Simulation summary

- TaNbMo$_2$ [Pmmm, #47]: SOGGA heat of formation -0.09 eV atom⁻¹